tetragonal PdNb$_5$Li$_2$ (P4/nmm) by isotropic Eliashberg theory in PBEsol => isotropic Eliashberg T$_c$ 7.4 K